At the DD-PBE0 on HSE06 geometries level, Bi on Si's site in Si2N2O [Cmc21] (charge -2, spin 1/2, about C1 symmetry, nucleus: O with 1 Si at 1.60 Å and 1 Bi at 2.08 Å, 2.08 Å from the atom with the most spin) (remark: this charge is never the stable one) shows a ¹⁷O isotropic hyperfine coupling constant of 0.19 MHz, an axial component of the ¹⁷O hyperfine tensor, (A∥ − A<sub>iso</sub>)/2 of -5.85 MHz, a ¹⁷O nuclear quadrupole coupling e²Qq/h of 4.03 MHz and an atomic spin population (Voronoi partitioning) of 0.034 electrons.

According to r²SCAN+rVV10, the CO<sub>2</sub> adsorption complex on clean Al(111) (adsorbed as the whole molecule, 0.91 per square nanometre) (remark: at best metastable, as a reacted form is lower in r2SCAN+rVV10; some Bader basins are ill defined) has a Bader charge on the adsorbate (net, positive for electron loss) of -1.99 e.

At the r²SCAN level, a Zn atom (bonded to 4 O; 3.36 Å from the defect) at an O vacancy (charge +2; the missing O was bonded to 1 Ga and 3 Zn; nearest metals Zn at 2.1 Å, Ga at 2.3 Å, Zn at 2.5 Å, Zn at 2.7 Å and Zn at 2.9 Å) in amorphous Ga-Zn mixed oxide with a molar Ga-to-Zn ratio of 1:2 (remark: such values missed their lab check; a learned potential made the glass; includes a lasting rearrangement of the glass) shows a ⁶⁷Zn NQCC (C_Q) of -20.9 MHz and an asymmetry η<sub>Q</sub> of the quadrupole coupling tensor of 0.70.

At the HSE06 level, the Pd<sub>Si</sub> defect in 4H-carborundum (4H polytype, charge 0, spin 1, on the hexagonal site of Si, about Cs symmetry, nucleus: Pd with 4 C at 2.03 to 2.10 Å, part of the defect and with the most spin) (remark: transition-metal guests' couplings missed their lab check; the ground state is unsure; the orbital term is left out, and may be large) shows an anisotropic hyperfine parameter b for ¹⁰⁵Pd (A∥ = a + 2b) of 13.7 MHz.

According to PBEsol ΔSCF on HSE06 geometries, a Si atom (bonded to 3 O at 1.59 Å and 1 F at 1.64 Å; bonded to the added F; 1.7 Å into the amorphous SiO2 from the interface) at an O vacancy with added F (charge +1; 0.5 Å into the amorphous SiO2 from the interface) in a stack of model 2 of an amorphous SiO<sub>2</sub> film on amorphous InGaZnO<sub>4</sub> (remark: atoms' shifts narrowly missed their lab check; one small model of the interface; includes a wider rearrangement of the stack; the frozen core made Si's shifts 12% too large in test molecules) has a Si 2p binding energy shift relative to the average inside the defect-free amorphous SiO<sub>2</sub> of 1.05 eV, an initial-state term of the Si 2p XPS chemical shift, measured from the mean peak position within the amorphous SiO<sub>2</sub> layer of the model without the defect of 1.09 eV and a screening contribution to the Si 2p binding-energy shift with respect to the average inside the a-SiO<sub>2</sub> without the defect of -0.04 eV.

At the r²SCAN on r²SCAN+rVV10 geometries level, the reaction B-O + H2 → B-H + H-O of one molecule with one B-O bond in borosilicate glass (BSG) with 4 B atoms per 15 Si atoms (Si<sub>30</sub>B<sub>8</sub>O<sub>72</sub> cell) (lowest value found among bonds of this type) (remark: the same calculation in r2SCAN+rVV10 missed its lab check on reaction energies; the glass is a bond-switching model) shows a product-state energy with the free molecule plus empty glass as the zero of energy (negative = more stable) of 0.44 eV.

At the PBEsol level, the band of the Si-O stretch of O bonded to Si and Zn (one mode per cell) at the reacting site after the step O-SiMe3* + ZnEt2 → O-ZnEt* + SiMe3Et (earlier: SiMe3(NMe2) binds at O-H and loses NMe2 as HNMe2) on SiO<sub>2</sub>(101) (α-cristobalite, 4.9 single silanols/nm²) (1.6 nm² supercell) (remark: not checked against measurements; the product may have lower forms; rough, from few k-points) shows an infrared intensity per cell, sum of the two in-plane polarizations of 280 km/mol.

At the r²SCAN-D4//ωB97X-D3(BJ) level, the gas-phase reaction e + MoCl<sub>5</sub>(NiPr<sub>2</sub>) → NiPr<sub>2</sub>⁺ + MoCl<sub>5</sub>⁻ + e (ion-pair formation, rearranged cation) (remark: not checked against measurements) shows a 0 K thermochemical threshold energy of 1.92 eV.